Computed values

* ilmenite cadmium metastannate(0001), t<sub>film</sub> = 15.0 Å: vdW-DF-cx (remark: doubtful: it includes the strain energy of another functional's geometry) γ<sub>surf</sub> 0.92 J/m^2
* ordered Hf<sub>0.5</sub>Ti<sub>0.5</sub>IrSi<sub>2</sub> [Pm], point defect Vac<sub>Si</sub> (q = 0) (site 3 of 4), 32-atom host supercell: r²SCAN density of states N(E) averaged over approximately E<sub>F</sub> ± 0.4 eV 0.476 states/eV per atom
* B20 AlPt [P2<sub>1</sub>3]: WC (remark: doubtful) density of states N(E) averaged over approximately E<sub>F</sub> ± 0.4 eV 0.178 states/eV per atom
* 1T-PtSSe: optB88-vdW (remark: doubtful) density of states N(E) averaged over approximately E<sub>F</sub> ± 0.4 eV 0.188 states/eV per atom
* MnP-type iridium monosilicide(100), t<sub>film</sub> = 11.1 Å: GGA-PBEsol density of states N(E) averaged over approximately E<sub>F</sub> ± 0.2 eV 0.613 states/eV per atom
* diamond-cubic Ge [Fd-3m], (111) surface, 10.0 Å film, hydrogen-capped: HSE06 electron affinity 3.86 eV
* ordered W<sub>0.5</sub>Mo<sub>0.5</sub>Al<sub>5</sub> [P312]: GGA-PBE stiffness matrix element C33 275.3 GPa, stiffness matrix element C44 106.3 GPa, isotropic Poisson ratio (VRH) 0.185
* ordered Cd<sub>0.5</sub>Zn<sub>0.5</sub>ClBr [Cm]: PBE+rVV10L calculated minimum direct band gap 3.267 eV
* C11b Zr<sub>2</sub>Cu(001), t<sub>film</sub> = 16.6 Å: r²SCAN work function 3.79 eV
* GaAl2As3 [Imm2], (100) surface, 6.0 Å film: PW91 electron affinity 4.88 eV
* AlNaSi, (100)-cut slab, about 8 Å thick, with thallium in place of the outermost aluminum: r²SCAN calculated bandgap 0.00 eV
* Mg<sub>2</sub>SrN<sub>2</sub>(11-20) [P-3m1], t<sub>film</sub> = 5.5 Å: PBE+D3(BJ) (remark: doubtful: it includes the strain energy of another functional's geometry) γ<sub>surf</sub> 1.91 J/m^2